We ran PBEsol on HSE06 geometries on the complex formed by substitutional chlorine on the carbon site and a vacancy on the carbon sublattice in 4H-silicon carbide (4H polytype, charge +2, spin 1/2, on the quasi-cubic site of C and the quasi-cubic site of C, about C1 symmetry, nucleus: Si with 4 C at 1.88 to 1.89 Å, 6.25 Å from the atom with the most spin) and found that its atomic spin population (Voronoi partitioning) is 0.014 electrons. When SiH2I2(ads) → SiH2I(ads) + I(ads) on Si-terminated tetragonal WSi2(112) is calculated with harmonic transition-state theory on optB88-vdW//rev-vdW-DF2 (remark: the same calculation in rev-vdW-DF2 missed its lab check on barriers), the 200 °C forward rate constant, log10(k/s⁻¹) is 10.6, the 300 °C forward rate constant, log10(k/s⁻¹) is 10.9, the 400 °C forward rate constant, log10(k/s⁻¹) is 11.2, the common logarithm of the rate constant of the back reaction in s⁻¹ per site, at 300 °C and unit coverages is -1.5 and the base-10 logarithm of the reactive sticking coefficient at 300 °C is -0.4. We ran transition-state theory with Eckart tunneling on ωB97M-V//ωB97X-D3(BJ) on the gas-phase reaction HfCl4 + Si(OCH3)(OSiH3)3 → Hf(OSi(OSiH3)3)Cl3 + CH3Cl (second reactant: a molecular model of a methoxy group; surface modeled: silica) (remark: not checked against measurements; another of the model's groups binds in the highest saddle, which may lie too low) and found that its log10 of the high-pressure-limit rate constant (cm³ molecule⁻¹ s⁻¹) at 100 °C is -36.0, its log10 of the high-pressure-limit rate constant (cm³ molecule⁻¹ s⁻¹) at 200 °C is -31.9, its log10 of the high-pressure-limit rate constant (cm³ molecule⁻¹ s⁻¹) at 300 °C is -29.2 and its log10 of the high-pressure-limit rate constant (cm³ molecule⁻¹ s⁻¹) at 400 °C is -27.2. When an In atom (bonded to 6 O; 2.49 Å from the defect) at interstitial H (charge -1; as H on metal; nearest metals Ga at 1.6 Å, In at 2.5 Å, In at 2.8 Å, In at 3.1 Å and Ga at 3.2 Å) in amorphous-phase InGaZnO4 is calculated with r2SCAN meta-GGA (remark: such values missed their lab check, which had only other elements; a learned potential made the glass; usually not the lowest form at this charge), the quadrupole coupling constant C_Q of ¹¹⁵In is -208 MHz and the asymmetry parameter η of the electric field gradient tensor is 0.48. We ran PBEsol ΔSCF on r2SCAN+rVV10 geometries on a Si atom (bonded to 4 H, and to N of the surface) of intact adsorbed SiH4 on bare TiN(100) (coverage 0.86 per nm²) (remark: its lab check passed, but had no case like this) and found that its binding energy Eb of the silicon 2p3/2 level with respect to the Fermi energy after calibration to one experimental line is 101.28 eV. We ran r2SCAN+rVV10 with HSE06 band edges on an interstitial titanium atom in indium antimonide-I (remark: a lower state may be missing; a charge may not be stable; a further charge may be stable; this method missed its lab check) and found that its highest stable charge state is 3 e. We ran HSE06 on r2SCAN geometries on an O atom (bonded to 3 In and 1 Zn; 3.26 Å from the defect) at an O vacancy holding one H (charge +1; as H on metal; the missing O was bonded to 3 In and 1 Zn; nearest metals Zn at 2.2 Å, In at 2.2 Å, In at 2.3 Å, In at 2.3 Å and Zn at 3.4 Å) in a-In-Zn-O (cation ratio In:Zn = 2:1) (remark: such values missed their lab check; a learned potential made the glass) and found that its ¹⁷O C_Q is -2.18 MHz. We ran LAK with a full core hole on r2SCAN geometries on an O atom (neighbours Zn at 1.90 Å (which has 3 O), Zn at 1.96 Å (4 O), Zn at 1.97 Å (4 O), Zn at 2.00 Å (4 O); 2.68 Å from the defect) at an O vacancy (charge +2; the missing O was bonded to 1 In and 2 Zn; nearest metals In at 2.1 Å, Zn at 2.3 Å, Zn at 3.0 Å, Ga at 3.3 Å and Zn at 3.4 Å) in amorphous InGaZnO_x (In/Ga/Zn molar ratio 1/3/6) (remark: such values missed their lab check; a learned potential made the glass) and found that its chemical shift of the O K absorption edge onset vs. the same atom with the defect absent is -0.15 eV and its O K-edge NEXAFS centroid shift referenced to the same atom without the defect is -0.20 eV. We ran harmonic transition-state theory on RPBE//rev-vdW-DF2 on the dissociation of adsorbed HCl into adsorbed Cl and H on Si-terminated CoSi2(111) and found that its 200 °C forward rate constant, log10(k/s⁻¹) is 9.1, its 300 °C forward rate constant, log10(k/s⁻¹) is 9.6, its 400 °C forward rate constant, log10(k/s⁻¹) is 10.0, its common logarithm of the rate constant of the back reaction in s⁻¹ per site, at 300 °C and unit coverages is 4.0 and its base-10 logarithm of the reactive sticking coefficient at 300 °C is -4.6. We ran PBEsol (partly with r2SCAN force constants) + T-matrix and Boltzmann transport on substitutional silicon on the gallium site in hexagonal gallium nitride (direction-averaged, q = +1, n_def = 1e20 cm⁻³, carrier-phonon scattering not included) (remark: the same calculation in r2SCAN missed its lab check on dopants that give free carriers; the defect's scattering is probably a little low) and found that its drop in κ_lat at T = 300 K is 31 % and its defect-induced thermal resistivity at 300 K is 2.0 m K/kW. When pseudomorphic platinum on palladium (100) (2 ML thick) is calculated with r2SCAN+rVV10 (remark: the program warned about an electronic state; the slab's magnetism may be an artefact), the electronic work function (EWF) is 5.86 eV, the min. distance, first deposited layer to substrate palladium atoms is 2.76 Å, the Bader atomic charge averaged over the first layer is -0.01 e, the magnitude of the topmost atomic layer's Hirshfeld magnetic moment per atom (spin only) is 0.34 μ_B and the d-band center (εd) of the topmost layer relative to EF is -2.27 eV. When the reaction Si-H + HF → Si-F + H2 of one molecule with one Si-H bond in hydrogenated amorphous silicon carbonitride (SiCN:H) with 21% H (modelled as Si46N32C26H28) (mean over 3 typical bonds) is calculated with PBE0-D3(BJ) on r2SCAN+rVV10 geometries (remark: barely checked against measurements; the glass is a bond-switching model; this glass's gap and easiest reactions may be those of defects; probably about 0.2 eV too low, to judge by coupled cluster on molecules), the reaction barrier measured from the free molecule and the empty glass is 1.23 eV and the transition-state energy above the molecule's lowest state beside the bond is 1.86 eV. When the reaction CH3OH* → CH2OH* + H* on Al-terminated Al3Ti(110) is calculated with optB88-vdW//rev-vdW-DF2 (remark: the same calculation in rev-vdW-DF2 missed its lab check), the activation energy from the adsorbed reactant is 1.73 eV and the TS energy vs. gas-phase reactant is 1.02 eV. When the reactant complex of the gas-phase ligand exchange Mo(CH2CHCH2)Cp(CO)2 + AlH3 → MoHCp(CO)2 + AlH2(CH2CHCH2) (singlet) is calculated with ωB97X-D3(BJ), the Mo–C distance (bond broken in the reaction) is 2.20 Å, the Mayer bond order of the Mo–C bond broken in the reaction is 1.97, the Al–H distance (bond broken in the reaction) is 1.61 Å, the Mayer bond order of the Al–H bond broken in the reaction is 0.94, the r(Mo–H) for the bond made in the reaction is 4.08 Å and the Mo-H Mayer bond order (bond formed by the reaction) is 0.00. When Mo_Se point defect in suspended monolayer 2H-MoSe2 is calculated with HSE06 hybrid DFT (remark: may be a broken-symmetry spin state; such sites, shapes and spins missed their lab check), the total spin magnetization for charge state -1 is 3 μ_B. We ran detailed balance with unit sticking on optB88-vdW//rev-vdW-DF2 on SiH2(CH3)2_ads on copper (111) (remark: the same calculation in rev-vdW-DF2 missed its lab check on binding energies) and found that its log10 of the rate constant for desorption in s⁻¹ at 200 °C is 11.5, its log10 of the rate constant for desorption in s⁻¹ at 300 °C is 12.2 and its log10 of the rate constant for desorption in s⁻¹ at 400 °C is 12.7.